Simulation summary

[DFT-PBEsol] CuBC4N4 (space group P-43m), ε_biax = +1% in the (110) plane: E_strained − E_unstrained = 0.409 meV/atom, average in-plane stress (tensile positive) = 0.533 GPa
[DFT-PBEsol] Pd3Co (space group P63/mmc), ε_biax = +0.75% in the (0001) plane: E_strained − E_unstrained = 1.668 meV/atom, average in-plane stress (tensile positive) = 2.442 GPa
[DFT (r2SCAN)] ZnCd4S4Se (space group P1), ε_[010] = -1.5%, uniaxial: E_strained − E_unstrained = 1.071 meV/atom, σ_uniaxial (tensile > 0) = -0.809 GPa
[MACE-MPA-0 (machine-learned potential)] Heusler TaCo2Al, ε_biax = +1% in the (110) plane: E_strained − E_unstrained = 2.914 meV/atom, average in-plane stress (tensile positive) = 3.523 GPa
[PET-OMAD-S (machine-learned potential)] Sc8AlInBi2N4 (space group Imm2), +2% biaxial strain in the (001) plane: E_strained − E_unstrained = 8.040 meV/atom, average in-plane stress (tensile positive) = 3.679 GPa
[PET-OMat-S (machine-learned potential)] HfZr4N5 (space group I4/mmm), ε_biax = +0.75% in the (110) plane: E_strained − E_unstrained = 2.283 meV/atom, average in-plane stress (tensile positive) = 3.927 GPa
[DFT (r2SCAN)] Nb2O5 (space group C2/m), applied [001]–[010] shear of +4.5%: E_strained − E_unstrained = 2.148 meV/atom, shear stress τ = 0.890 GPa
[DFT (r2SCAN)] NaLiGeTeO6 (space group R3), +2% biaxial strain in the (0001) plane: E_strained − E_unstrained = 9.350 meV/atom, average in-plane stress (tensile positive) = 6.760 GPa